Computed values

Task: estimate the DFT (r2SCAN) result for BaHgAsH (space group P3m1).
Answer: frequency of the softest of the zone-centre optic and cell-doubling modes calculated with r2SCAN 35 cm^-1

Q: What does DFT (r2SCAN) give for AgCdI₃ (space group Cc) (element: Ag)?
A: The frequency of the softest of the zone-centre optic and cell-doubling modes calculated with r2SCAN is 17 cm^-1.